Compound, Space group, Functional, Number of 5d electrons per lanthanum atom in filled states, Occupied La 5d band center relative to the Fermi level [eV], Number of 4f electrons per lanthanum atom in filled states, Occupied La 4f band center relative to the Fermi level [eV], Number of 3d electrons per copper atom in filled states, Occupied Cu 3d band center relative to the Fermi level [eV]
Al5 Cu6 La1, "Fddd, no. 70", r2SCAN, 2.6, -2.60, 0.2, -2.09, 9.7, -3.65